crystal; symmetry; system; theory; migration energy for vacancy-mediated Mg diffusion along the most favorable pathway [eV]
MgSc2S4; Fd-3m; ion: Mg, by: vacancy, directions: 1; r2SCAN+rVV10 (on a learned potential's structures, which DFT didn't relax again where its forces were small, with any size correction from that potential's own relaxations); 0.47
Mg2Cd2SeS3; P-4m2; ion: Mg, by: vacancy, directions: 1; r2SCAN+rVV10 (on a learned potential's structures, which DFT didn't relax again where its forces were small, with any size correction from that potential's own relaxations); 0.61